Mn2Os3Si (space group Cmcm, #63) | DFT-r2SCAN | V/N 13.1 A^3/atom